First-principles data

Compound & Case & Functional & Remark & Result \\
\hline
bare cubic TaN(100), distorted & B atom (bonded to 4 H and B; one of 2 alike) of intact adsorbed B2H6, coverage 0.65 per nm² & RPBE ΔSCF on r2SCAN+rVV10 geometries & its lab check passed, but had no case like this; the thin slab distorts; the surface is metastable, as it has a lower form; the slab is probably too thin, so it may be 0.4 eV off; at best metastable, as a reacted form is lower & B 1s binding energy (referenced to the Fermi level, calibrated to one measured line) 190.04 eV \\
Ti$_{3}$AlC–monoclinic HfO$_{2}$–Ti$_{3}$AlC junction with all three layers (001)-oriented & added B atom (bonded to 2 Al at 2.12 Å, 3 Ti at 2.23 to 2.41 Å and 1 Hf at 2.58 Å; 0.6 Å outside the electrode's outer plane) at interstitial B (0.6 Å outside the electrode's outer plane) in a stack & PBEsol ΔSCF on r2SCAN geometries & atoms' shifts narrowly missed their lab check; one small model of the interface; the stack's own moments are left out; the oxide's binding energies are probably too high & B 1s BE (vs. E$_{F}$, calibrated to one measured line) 187.46 eV \\
AlN(10-10), with one F on each top Al and one H on each top N & B atom (in BCl2; bonded to 2 Cl, and to F of the surface) of reacted BCl3 (split into BCl2F (with F from the slab, with no bond to the surface) and Cl (on Al)), adsorption density 1.08 nm⁻² & r2SCAN ΔSCF on r2SCAN+rVV10 geometries & its lab check passed, but had no case like this; other products may be lower & B 1s BE (vs. E$_{vac}$ of the adsorbate-free surface, one-point calibration to experiment) 200.27 eV \\